First-principles data

Q: What does r2SCAN+rVV10 on rev-vdW-DF2 geometries give for an ordered monolayer of the carboxylic acid C13H10O2 (R-COOH → RCOO* + ½ H2, R = biphenyl-4-yl) on adsorbate-free Co(0001) surface (4.76 molecules per nm², 2 per cell) (remark: this kind of calculation missed its lab check; such changes were mostly too negative)?
A: The work function shift ΔΦ on coating is -1.88 eV.

Task: estimate the r2SCAN+rVV10 on rev-vdW-DF2 geometries result for an ordered monolayer of the carboxylic acid C7HF5O2 (R-COOH → RCOO* + H*, R = pentafluorophenyl, H* on a surface anion) on pristine (10-10) face of GaN (4.06 molecules per nm², 2 per cell) (remark: this kind of calculation missed its lab check; such changes were mostly too negative).
Answer: change in work function after coating, taken as the vacuum-level step with band bending neglected 0.44 eV

Q: What does r2SCAN+rVV10 on rev-vdW-DF2 geometries give for an ordered monolayer of the phosphonic acid C12H11O3P (R-PO(OH)2 → RPO3H* + ½ H2, R = biphenyl-4-yl) on adsorbate-free Au(111) surface (4.58 molecules per nm², 2 per cell) (remark: this kind of calculation missed its lab check; such changes were mostly too negative; without the herringbone reconstruction)?
A: The work function shift ΔΦ on coating is -1.29 eV.

Q: What does optB88-vdW on rev-vdW-DF2 geometries give for an ordered monolayer of the phosphonic acid C6H6F9O3P (R-PO(OH)2 → RPO3H* + H*, R = 1H,1H,2H,2H-perfluorohexyl, H* on a surface anion) on bare anatase TiO2(101) (2.58 molecules per nm², 1 per cell) (remark: this kind of calculation missed its lab check; such changes were mostly too negative)?
A: The change in work function after coating, taken as the vacuum-level step with band bending neglected is -0.01 eV.

Q: What does rev-vdW-DF2 give for an ordered monolayer of the thiol C7H8S (R-SH → RS* + ½ H2, R = benzyl) on adsorbate-free Rh(111) surface (4.02 molecules per nm², 2 per cell) (remark: this kind of calculation missed its lab check; such changes were mostly too negative)?
A: The work function shift ΔΦ on coating is -1.58 eV.

Q: What does r2SCAN+rVV10 on rev-vdW-DF2 geometries give for an ordered monolayer of the carboxylic acid C5H10O2 (R-COOH → RCOO* + ½ H2, R = butyl) on bare Pt(111) (3.75 molecules per nm², 1 per cell) (remark: this kind of calculation missed its lab check; such changes were mostly too negative)?
A: The work function shift ΔΦ on coating is -1.59 eV.

Task: estimate the optB88-vdW on rev-vdW-DF2 geometries result for an ordered monolayer of the phosphonic acid C4H11O3P (R-PO(OH)2 → RPO3* + H2, R = butyl) on adsorbate-free Ta(110) surface (4.35 molecules per nm², 1 per cell) (remark: this kind of calculation missed its lab check; such changes were mostly too negative; noisy by about 0.05 eV).
Answer: work function shift ΔΦ on coating -2.09 eV

Q: What does r2SCAN+rVV10 on rev-vdW-DF2 geometries give for an ordered monolayer of the sulfonic acid C6H6O3S (R-SO3H → RSO3* + H*, R = phenyl, H* on a surface anion) on bare tetragonal SrTiO3(001), SrO-ended (2.2 molecules per nm², 2 per cell) (remark: this kind of calculation missed its lab check; such changes were mostly too negative)?
A: The change in work function after coating, taken as the vacuum-level step with band bending neglected is 1.65 eV.

Q: What does r2SCAN+rVV10 on rev-vdW-DF2 geometries give for an ordered monolayer of the thiol C8H18S (R-SH → RS* + ½ H2, R = octyl) on adsorbate-free Ni(111) surface (5.5 molecules per nm², 2 per cell) (remark: this kind of calculation missed its lab check; such changes were mostly too negative)?
A: The work function shift ΔΦ on coating is -1.66 eV.

Task: estimate the optB88-vdW on rev-vdW-DF2 geometries result for an ordered monolayer of the thiol C6H6S (R-SH → RS* + H*, R = phenyl, H* on a surface anion) on bare β-Ga2O3(010) (1.46 molecules per nm², 1 per cell) (remark: this kind of calculation missed its lab check; such changes were mostly too negative).
Answer: change in work function after coating, taken as the vacuum-level step with band bending neglected -1.12 eV

Q: What does rev-vdW-DF2 give for an ordered monolayer of the sulfonic acid C12H26O3S (R-SO3H → RSO3* + ½ H2, R = dodecyl) on adsorbate-free Al(111) surface (4.84 molecules per nm², 1 per cell) (remark: this kind of calculation missed its lab check; such changes were mostly too negative; a thicker slab binds a little more weakly)?
A: The work function shift ΔΦ on coating is -1.99 eV.

Task: estimate the optB88-vdW on rev-vdW-DF2 geometries result for an ordered monolayer of the thiol C12H23F3S (R-SH → RS* + H*, R = 12,12,12-trifluorododecyl, H* on a surface anion) on bare AlN(10-10) (2.59 molecules per nm², 2 per cell) (remark: this kind of calculation missed its lab check; such changes were mostly too negative).
Answer: change in work function after coating, taken as the vacuum-level step with band bending neglected -0.04 eV

Q: What does optB88-vdW on rev-vdW-DF2 geometries give for an ordered monolayer of the alkene C6H12 (Si-H* + R-CH=CH2 → Si-CH2CH2R*, R = butyl) on hydrogen-terminated silicon (110) surface with a single hydrogen atom on every outermost silicon atom (3.19 molecules per nm², 2 per cell) (remark: this kind of calculation missed its lab check; such changes were mostly too negative)?
A: The change in work function after coating, taken as the vacuum-level step with band bending neglected is -0.55 eV.

Q: What does BEEF-vdW on rev-vdW-DF2 geometries give for an ordered monolayer of the sulfonic acid C12H26O3S (R-SO3H → RSO3* + ½ H2, R = dodecyl) on bare RuAl(110) (3.19 molecules per nm², 2 per cell) (remark: this kind of calculation missed its lab check; r2SCAN+rVV10's magnetism here may be an artefact; such changes were mostly too negative)?
A: The work function shift ΔΦ on coating is -0.73 eV.

Q: What does rev-vdW-DF2 give for an ordered monolayer of the carboxylic acid C7H6O2 (R-COOH → RCOO* + H*, R = phenyl, H* on a surface anion) on pristine (110) face of RuO2 (2.55 molecules per nm², 1 per cell) (remark: this kind of calculation missed its lab check; r2SCAN+rVV10's magnetism here may be an artefact; such changes were mostly too negative; without spin, though the layer may be magnetic)?
A: The work function shift ΔΦ on coating is -1.38 eV.

Q: What does optB88-vdW on rev-vdW-DF2 geometries give for an ordered monolayer of the carboxylic acid C12H25NO2 (R-COOH → RCOO* + ½ H2, R = 11-aminoundecyl) on adsorbate-free Ir(111) surface (4.49 molecules per nm², 2 per cell) (remark: this kind of calculation missed its lab check; such changes were mostly too negative; noisy by about 0.05 eV)?
A: The work function shift ΔΦ on coating is -2.30 eV.